1. trigonal Sr3ScTi2O9 [P-3m1, No. 164], neutral V_Ti defect, supercell of 30 atoms: HSEsol density of states within about 0.4 eV of the Fermi energy 0.568 states/eV per atom
2. tetragonal V4WIr5 [P4/mmm, No. 123]: HISS density of states within about 0.2 eV of the Fermi energy 0.660 states/eV per atom